orthorhombic CdSb (Pbca, #61), (001) surface plane, 4.4 Å slab | DFT (LDA) (remark: doubtful: it includes the strain energy of another functional's geometry) | surface energy: 0.50 J/m²
orthorhombic NbVN2 (Cmc21, #36), (110) surface plane, 7.9 Å slab | PET-OMat-S (machine-learned potential) | surface energy: 2.65 J/m²